According to r2SCAN, a freestanding 0.64 nm (100) film of TiN (#225) (3 atomic layers, 300 K, current along [001]) (remark: not checked against measurements) has a G_ball/W (ΔE_F = -0.2 eV) of 8.80 G₀/nm, a G_ball/W (ΔE_F = -0.1 eV) of 8.85 G₀/nm, a G_ball/W (ΔE_F = +0.1 eV) of 8.93 G₀/nm and a G_ball/W (ΔE_F = +0.2 eV) of 9.11 G₀/nm.
According to HSE06, F on O's site in monoclinic HfO2 (P21/c) (charge 0, spin 1/2, on the O site with 3 Hf at a mean 2.08 Å, about C1 symmetry) has a spin population summed over all F atoms of 0.01 electrons, a spin population summed over all Hf atoms of 0.64 electrons and a spin population summed over all O atoms of 0.35 electrons.
According to r2SCAN, an O atom (bonded to 1 In, 1 Ga and 1 Zn; 2.90 Å from the defect) at an O vacancy holding one H (charge -1; as H on metal; the missing O was bonded to 2 In, 1 Ga and 1 Zn; nearest metals Zn at 1.8 Å, Ga at 1.9 Å, In at 2.0 Å, In at 2.6 Å and In at 3.8 Å) in amorphous InGaZnO4 of low density (5.24 g/cm³) (remark: not checked against measurements; a learned potential made the glass; it may ionize in a larger cell; metals trap two of the electrons, and in HSE06 such forms are almost never as stable as charge +1; without the cell's charged background, about 0.2 eV higher per unit of positive charge; with the core hole its sign may differ) has an initial-state O 1s binding energy relative to the average for oxygen in the defect-free film of -0.10 eV and an initial-state chemical shift of the O 1s XPS binding energy from the same atom's defect-free value of -0.11 eV.
According to r2SCAN + a Boltzmann size-effect model, Mo₂CoB₂ (#71) ((110) top surface, current in that plane and perpendicular to [1-11], single crystal with fully diffuse surfaces) (remark: not checked against measurements; its bulk resistivity comes from a calculation that missed its lab check) has an electrical resistivity as a 5 nm thin film at 295 K of 31.6 μΩ-cm, an electrical resistivity as a 10 nm thin film at 295 K of 26.1 μΩ-cm and an electrical resistivity as a 20 nm thin film at 295 K of 23.4 μΩ-cm.
At the r2SCAN-D4//ωB97X-D3(BJ) level, dissociative electron attachment to gas-phase ZrOCl₂ yielding ZrCl₂⁻ + O (remark: not checked against measurements) shows a thermodynamic energy threshold E_thr at 0 K of 6.24 eV.
At the PBEsol level, wurtzite AlN with Zn on 16.7% of the cation sites and Si on 16.7% of the cation sites (stress-free, one quasi-random Al32Zn8Si8N48 cell, lowest unconstrained path found for polarization reversal in 48 formula units) (remark: not checked against measurements) shows a polarization reversal barrier of 90.3 meV per formula unit.
At the rev-vdW-DF2//r2SCAN+rVV10 level, the etch step *RuCl + *Cl → RuCl2(g) (the Ru is an adatom, and takes Cl from the terrace) on Ru(0001) with 6.0 Cl per nm² on its terrace (1.01 nm² cell) (remark: not checked against measurements; the open-shell product is less sure) shows an E_des(product) of 4.27 eV and a negative of the adsorption energy of the gaseous product in its most stable adsorbed form found of 4.81 eV.
According to LAK on r2SCAN geometries, an H atom (neighbours Ga at 1.67 Å (which has 4 O), In at 2.01 Å (5 O); nearest O at 2.71 and 2.74 Å) at an O vacancy holding one H (charge -1; as H on metal; the missing O was bonded to 3 In and 1 Ga; nearest metals In at 2.0 Å, Ga at 2.1 Å, In at 2.5 Å, In at 3.3 Å and In at 3.6 Å) in amorphous In-Ga oxide (In:Ga = 3:1) (remark: such values missed their lab check, which had only other elements; a learned potential made the glass; it may ionize in a larger cell; metals trap two of the electrons, and in HSE06 such forms are almost never as stable as charge +1; includes a lasting rearrangement of the glass) has a ²H C_Q of 0.073 MHz and an asymmetry parameter η of the electric field gradient tensor of 0.08.
According to PBEsol, Ti at the Al position (TiAl) in B3 AlP (charge +1) has a Ti-P bond length (4 nearest P atoms) of 2.38 Å and a force constant k of the Ti–P stretch (4 nearest P atoms) of 8.0 eV/Å².
At the r2SCAN + dilute-defect thermodynamics with r2SCAN vibrations level, Al vacancy in Al3Hf (I4/mmm) (site of multiplicity 2 and symmetry 4/mmm, D022 structure) (remark: this method missed its lab check on diffusion in compounds) shows a base-10 logarithm of the equilibrium number of defects per lattice site at 400 °C in the stoichiometric compound of -16.1, a log10 of the equilibrium defect site fraction (per lattice site) at 400 °C, 0.2 at.% Al excess of -19.3 and a log10 of the equilibrium defect site fraction (per lattice site) at 400 °C, 0.2 at.% Hf excess of -14.7.
At the ωB97M-V/C-PCM//B3LYP-D4 level, the aqueous oxidation of the Si-Si bond of Si(SiH3)(CH3)(OH)-SiH3 (a cluster model of silicon with carbon) by H2O2 (3 further explicit waters, etchant at 1 mol/L, multistep oxidation) (remark: this method missed its lab check; the change with temperature is unreliable) shows a decadic logarithm of the Eyring–Polanyi rate per bond in s⁻¹ at 80 °C with etchant at 1 mol dm⁻³ of -7.0.
At the PBE0-D3(BJ)//ωB97X-D3(BJ) level, the gas-phase dissociative electron attachment e⁻ + GaH2(NEt2) → GaH2⁻ + NEt2 (remark: not checked against measurements) shows a thermodynamic energy threshold E_thr at 0 K of 2.12 eV.
According to HISS, interstitial oxygen in amorphous indium gallium zinc oxide (In:Ga:Zn = 3:1:2) (at a site where it rests at charge 0 as a peroxide ion, with O bonded to Ga at 1.95 Å, Zn at 2.38 Å, and O bonded to Zn at 1.98 Å, In at 2.40 Å, In at 2.50 Å) (remark: a learned potential made the glass; not checked against measurements, and a related check on crystals missed; one site in one model; includes a lasting rearrangement of the glass) has a (0/2−) transition level below the conduction band of 1.00 eV and a (0/2−) transition level above the valence band of 2.22 eV.
According to r2SCAN, N on Se's site next to O on Se's site in 2H-WSe2 (P63/mmc) (2H polytype, at the measured lattice, charge -1, atom: O with 3 W at 2.09 Å and 1 N at 2.40 Å, part of the defect) has a ground-state Bader charge of O of -1.08 e.
According to RPBE on rescaled rev-vdW-DF2 geometries, Si-terminated NiSi₂(111) with one Ni atom 0.7 Å below the surface replaced by Ru (remark: the same calculation in rev-vdW-DF2 missed its lab check on pure metals) has a Ru-on-Ni substitutional formation energy E_form with chemical potentials from the elemental solids (Ni ferromagnetic) of -0.18 eV and an impurity segregation energy, E(this site) − E(same site type 3.8 Å deep) of 0.20 eV.
At the HSE06 ΔSCF on r2SCAN+rVV10 geometries level, a C atom (in a molecule with no bond to the surface; bonded to H and 2 O) of intact adsorbed HCOOH on non-crystalline Si₃N₄ functionalized with NH₂ at 4.3 groups/nm² and NH at 4.3 groups/nm² (coverage 0.86 per nm²) (remark: not checked against measurements; one small patch, and a learned potential made the glass; the surface is metastable, as it has a lower form; less sure, as electrons probably drifted into a level that the hole pulls down) shows a C 1s core-level binding energy shift ΔE_B referenced to C coordinated by H and 2 O in the free HCOOH molecule of -2.77 eV.
According to HSE06 ΔSCF on r2SCAN geometries, a vacancy of O in monoclinic ZrO2 (P21/c) (charge +2, on the O site with 3 Zr at 2.05 to 2.16 Å, atom: O with 4 Zr at 2.10 to 2.39 Å, 2.2 Å from the defect) (remark: such values missed their lab check) has an O 1s binding energy shift with respect to the corresponding site in the pristine bulk of 0.80 eV and an O 1s BE shift referenced to the mean over O sites in the pristine host of 1.05 eV.
According to DD-PBE0, F on O's site in amorphous In-Ga-Zn oxide (In:Ga:Zn = 2:1:2) (mean over sites) (remark: a learned potential made the glass; not checked against measurements; the sites that gave a value needn't be typical) has a ΔE_rxn of O vacancy filling (½F₂ reference, charge 0 → +1, E_F = E_C, negative when favored) of -4.16 eV.
At the r2SCAN+rVV10//rev-vdW-DF2 level, SiHOC(CH₃)(CHC(CH₃)(O))* → SiH* + acac* on Rh(111) (acac: acetylacetonate) (remark: the same calculation in rev-vdW-DF2 missed its lab check; the saddle has no imaginary mode on a rigid slab; the slab's lower magnetic state isn't used) shows an activation energy (E_a) relative to the adsorbed reactant state of 0.75 eV.
According to r2SCAN+rVV10, the reaction GeH4(g) → GeH3* + H* (dissociative adsorption) at neighbouring atoms of two dimers in one row (bare Si and bare Si) on clean Si(001)-2×1 (2.36 nm² cell) has a ZPE correction to the activation barrier, relative to the adsorbed state of -0.11 eV, a ZPE(TS) − ZPE(separated reactants) of -0.08 eV and a change in the pre-reaction adsorption energy on including ZPE of 0.03 eV.
At the r2SCAN+rVV10 level, a lone O ad-atom on Ta(110) shows a shortest interatomic distance to Ta at the top of the lowest hopping barrier of 1.94 Å, a perpendicular height at the transition state for the most favourable hop, referenced to the clean surface's highest atom of 1.29 Å, a QTAIM (Bader) charge at the saddle point of the lowest-barrier hop of -1.21 e and a size of the adatom's Hirshfeld spin moment at the activated state of the easiest hop of 0.00 Bohr magnetons.
At the r2SCAN+rVV10 level, the reaction HfCp(NMe2)3 → C11H22HfN3* + H* (by C-H scission; HfCp(NMe2)3 = (cyclopentadienyl)tris(dimethylamido)hafnium) at a full inhibitor layer of methanethiol (bound by MeSH → CH3S* + ½ H2; 6.1 per nm²), less one molecule per cell, on bare Cu(111) (1.48 nm² cell) (remark: an unconfirmed saddle; the inhibitors move aside, over an unknown barrier) shows a q_B(reacting Cu, TS) from Bader charge analysis of 0.08 e, a q_B(reacting C, TS) from Bader charge analysis of 0.57 e and a q_B(reacting H, TS) from Bader charge analysis of -0.23 e.
According to r2SCAN, Cl on O's site in ZrSiO4 (I41/amd) has a Bader charge on Cl for defect charge state q = +1 of -0.75 e and a Bader charge on Cl for defect charge state q = -1 of -0.64 e.
At the B2GP-PLYP-D3(BJ)//ωB97X-D3(BJ) level, dissociative electron attachment to gas-phase TeHI yielding TeI⁻ + H (remark: not checked against measurements) shows a thermodynamic energy threshold E_thr at 0 K of 0.12 eV.
According to r2SCAN+rVV10, atomic H adsorbed on bare Ni(100) (coverage 1.04 per nm²) (remark: this method missed its lab check) has an adsorbate binding energy E_b (more negative = stronger binding) of -2.92 eV and an adsorption energy referenced to half a gas-phase H₂ molecule of -0.58 eV.
According to RPBE-D3//r2SCAN+rVV10, PH₃ on Ge(100)-(2×1) where every dimer carries one OH on one atom and one H on the other, the OH always on the same side of the row (coverage 0.78 per nm², intact) (remark: not checked against measurements) has an adsorbate binding energy E_b (more negative = stronger binding) of -0.31 eV.
According to r2SCAN, missing oxygen atom in amorphous In-Zn oxide with an In-to-Zn atomic ratio of 2:1 (mean over O sites bonded to 1 In + 3 Zn) (remark: a learned potential made the glass; not checked against measurements) has an energy relative to the average O site, charge +2 of 0.01 eV.
At the HSE06 on r2SCAN geometries level, Si3Ge (P-4m2) with P on 4.17% of the Si sites (1.5×10²¹ cm⁻³) (ordered alloy, periodic array of neutral dopants, site beside 4 Si, at the undoped r2SCAN lattice, site symmetry -42m, no spin-orbit coupling) (remark: not checked against measurements; another form is close in energy, and other methods may prefer it) shows a band velocity renormalization v/v_undoped at the Fermi surface (corrected for Brillouin-zone folding) of 0.98, a Bloch spectral weight of the unfolded band at the Fermi level E_F of 96 %, a P band character at E_F of 5.0 % and a projected weight of the undoped band on the atom to be replaced, at the Fermi surface of 2.1 %.
At the r2SCAN with half a core hole level, an O atom (neighbours Zn at 1.93 Å (which has 4 O), Zn at 1.96 Å (4 O), Zn at 2.03 Å (5 O), In at 2.21 Å (5 O)) in amorphous oxide with a metal composition of In:Ga:Zn = 1:3:6 (defect-free, quenched sample 3, 1 eV broadening, energy scale calibrated to ZnO's measured peak) (remark: not checked against measurements; a learned potential made the glass) shows an O K-edge absorption cross section at the 1st of 3 peaks of 0.96 Mb, an O K-edge XAS peak cross-section (peak 2 of 3) of 0.95 Mb and a σ_abs at the 3rd of 3 O K-edge peaks of 0.76 Mb.
At the rev-vdW-DF2 level, MoOCl₃* on Mo(321) (remark: some starts fell apart, so it may be short-lived) shows a ΔE_ZPE upon adsorption of 0.02 eV, a q_ads (Bader) of -1.92 e, a work function change upon adsorption at one adsorbate per 1.11 nm² of 0.18 eV and an upper end of the adsorbate's harmonic vibrational spectrum of 511 1/cm.
According to PBE0-D3(BJ)//ωB97X-D3(BJ), the gas-phase ion-pair formation e⁻ + ZnCl(OEt) → ZnCl⁻ + OEt⁺ (rearranged) + e⁻ (remark: not checked against measurements) has a thermodynamic energy threshold E_thr at 0 K of 7.63 eV.
According to ωB97M-V/SMD//B3LYP-D4, the aqueous cleavage of the Si-O bond of SiF2-O in the ring SiF2O(SiH2O)3 (a cluster model of SiO2) by HF with H3O⁺ (3 further explicit waters, etchant at 1 mol/L, its parts already together, associative path) (remark: this method missed its lab check) has a Gibbs free energy of the reactant complex relative to the separated reactants at 25 °C of 36.8 kJ mol⁻¹, a relative Gibbs energy of TS1 (Si-F bond forming and H transfer, 25 °C, separated reactants taken as zero) of 53.0 kJ mol⁻¹, a Gibbs energy change from the separated reactants to the first intermediate (adduct) at 25 °C of 36.0 kJ mol⁻¹, a ΔG(separated reactants → adduct Int2) at 25 °C of 47.0 kJ mol⁻¹, a relative Gibbs energy of intermediate 3 (adduct, 25 °C, separated reactants = 0) of 49.7 kJ mol⁻¹ and a ΔG(separated reactants → product complex) at 25 °C of 40.0 kJ mol⁻¹.